Calculated properties

When a Ru dopant on a Hf site in m-HfO2 (q = -1, S = 1/2, approximately C1 symmetry) is calculated with DD-PBE0 on HSE06 geometries, the spin population summed over all Hf atoms is 0.01 electrons, the spin population summed over all O atoms is 0.13 electrons and the spin population summed over all Ru atoms is 0.86 electrons.
We ran HSE on a N dopant on an O site in zircon-type HfSiO4 (q = 0, S = 1/2, approximate Cs symmetry) and found that its spin population summed over all Hf atoms is -0.01 electrons, its spin population summed over all N atoms is 0.86 electrons, its spin population summed over all O atoms is 0.13 electrons and its spin population summed over all Si atoms is 0.01 electrons.
When a La dopant on a Zr site in HfZrO4 (Pc, No. 7) (polar orthorhombic, layer-by-layer Hf/Zr ordering on (001), defect charge 0, total spin 1/2, defect point group ≈ C1) is calculated with PBEsol on HSE06 geometries (remark: a lower, rearranged state exists), the spin population summed over all Hf atoms is 0.00 electrons, the spin population summed over all La atoms is 0.04 electrons, the spin population summed over all O atoms is 0.98 electrons and the spin population summed over all Zr atoms is -0.01 electrons.